Calculated properties

Crystal  Case  Functional  Mean bond length from Ru to the ligand's alcohol O [Å]  ⟨r(Ru–O_carboxyl)⟩ [angstrom]  Mean Ru–O(water) bond distance [angstrom]  Number of H-bonds donated to outer-shell waters  Number of hydrogen bonds donated to the solute by outer-shell water molecules
aqueous [Ru(C6H6O7)(H2O)4]⁺  octahedral, doublet, ligand bound by 1 alcohol O and 1 carboxyl O, protonated at carboxyl O ×2; ligand, in any protonation state: citrate  B3LYP-D4/C-PCM with 12 explicit outer waters  1.947  2.063  2.083  8  4